Simulation summary

With DFT (r2SCAN), we obtain for KPdBrF2 (space group Cmcm) a unscreened plasma energy of free electrons of 3.87 eV, a least unscreened plasma energy over polarisations of 0.13 eV, a lowest plasmon of 3.55 eV, an interband onset of 0.70 eV, a width of clear window above plasmon of 2.10 eV and a plasmonic quality −ε1/ε2 at 633 nm of 1.7.